Calculated properties

N_O (next to 4 Ba and 2 La) in triclinic Ba₃LaO₄ (barium lanthanum oxide) [P-1] (substitution level 1/16) was studied in PBEsol, where its DOS within ~0.4 eV of EF equals 0.198 states/eV per atom.